Simulation summary

1. trigonal Zr$_{2}$N (zirconium nitride) in P$\bar{3}$m1, trigonal, neutral H interstitial, 27-atom supercell, N-rich conditions: DFT-HSE06 (remark: doubtful: it includes the strain energy of another functional's geometry) formation enthalpy -1.29 eV
2. monoclinic intermetallic RhCu$_{2}$Zn$_{5}$ in C2/m, monoclinic, neutral Zn vacancy (next to 4 Cu, 2 Rh and 6 Zn), 32-atom host supercell, chemical potentials taken from the elemental phases: r²SCAN+D3(BJ)-ATM formation enthalpy 1.25 eV
3. Ti3AuN2 in #194, neutral vacancy on the Au sublattice (V_Au), 48-atom cell, from the pure elements: PET-OMat-S (machine-learned potential) formation enthalpy 1.76 eV
4. triclinic Ti$_{5}$Ni$_{4}$P$_{4}$ (titanium nickel phosphide) in P$\bar{1}$, triclinic, neutral Ni-on-P antisite defect, 26-atom host supercell, chemical potentials taken from the elemental phases: PET-OMat-S (machine-learned potential) formation enthalpy 2.77 eV
5. trigonal Ca$_{3}$AuAl$_{3}$Ge$_{2}$ (calcium gold aluminum germanide) in P31m, trigonal, neutral B interstitial, 27-atom host supercell, chemical potentials taken from the elemental phases: SCAN (remark: doubtful: it includes the strain energy of another functional's geometry) formation enthalpy 1.87 eV
6. monoclinic Cd$_{5}$S$_{4}$Se in Cm, monoclinic, neutral Cd vacancy (site 4 of 5), 30-atom host supercell, chemical potentials taken from the elemental phases: DFT-r2SCAN formation enthalpy 4.35 eV
7. tetragonal intermetallic Mo$_{7}$Ag in P4/mmm, tetragonal, neutral Mo vacancy (site 3 of 3), 32-atom supercell, Mo-rich conditions: DFT-HSE06 (remark: doubtful: it includes the strain energy of another functional's geometry) formation enthalpy 3.41 eV
8. ZrIBr2 in Amm2, neutral Br vacancy (site 3 of 3), 32-atom cell, from the pure elements: HSE06+D3(BJ) (remark: doubtful: it includes the strain energy of another functional's geometry) formation enthalpy 4.30 eV